First-principles data

At the HSE06 level, trigonal Ag2As2Sn in P-3m1 shows a calculated band gap E_g of 0.00 eV. At the evGW0@r2SCAN level, Ba2CPNI2 in Cm shows a calculated band gap E_g of 4.56 eV. According to WC, orthorhombic AlGaTe3 in Imm2 (1:1 superlattice) has a calculated band gap E_g of 0.80 eV. At the rev-vdW-DF2 level, VS2 in P-3m1 shows a calculated band gap E_g of 0.00 eV. At the PBEsol+DMFT level, RhSbS in P213 shows a calculated band gap E_g of 1.11 eV. At the PBEsol level, tetragonal CoGaMoRh in P4/nmm (1:1 superlattice) shows a calculated band gap E_g of 0.00 eV. According to HSE06, monoclinic BCW4 in P2/c (1:1 superlattice) has a calculated band gap E_g of 0.00 eV. At the PBEsol level, RhZn2Ga in P21/m shows a calculated band gap E_g of 0.00 eV. At the SG4 level, orthorhombic Cd2GaMg in Cmcm shows a calculated band gap E_g of 0.00 eV. At the HSE06 level, rhombohedral N2NbSc in R3m shows a calculated band gap E_g of 0.55 eV. According to HSE06, orthorhombic C2NbV in Pmmm (3:3 superlattice) has a calculated band gap E_g of 0.00 eV. According to SG4, trigonal Mg2PbSe2SnTe2 in P3m1 (2:2 superlattice) has a calculated band gap E_g of 0.80 eV. At the HSE06 level, rock-salt TaC in Fm-3m shows a calculated band gap E_g of 0.00 eV. At the BEEF-vdW level, orthorhombic HfNZr2 in Cmc2_1 shows a calculated band gap E_g of 0.00 eV. At the HSE12s level, tetragonal Hf3Ir2Ru4Zr3 in P4/mmm (1:1 superlattice) shows a calculated band gap E_g of 0.00 eV. At the HSE06 level, CuO in P42/mmc shows a calculated band gap E_g of 0.00 eV. According to r2SCAN+D3(BJ), ZrTaSeTe3 in P3m1 has a calculated band gap E_g of 0.00 eV. At the HSE06+D3(BJ) level, ZrTiTe4 in C2/m shows a calculated band gap E_g of 0.00 eV. At the HSE06 level, tetragonal CoRuSc4 in I422 shows a calculated band gap E_g of 0.00 eV. According to r2SCAN, TiCo3 in I4/mmm (remark: doubtful) has a calculated band gap E_g of 0.00 eV. At the HSE06 level, trigonal LiNaS4Sc2 in P3m1 (2:2 superlattice) shows a calculated band gap E_g of 2.51 eV. At the HSE06 level, trigonal Mo2Se4Te4TiV in P3m1 (2:2 superlattice) shows a calculated band gap E_g of 0.00 eV. At the HLE17 level, rhombohedral Cd2SeTe3Zn2 in R3m (4:4 superlattice) shows a calculated band gap E_g of 1.11 eV. According to PBEsol, Pt2B in P63/mmc has a calculated band gap E_g of 0.00 eV.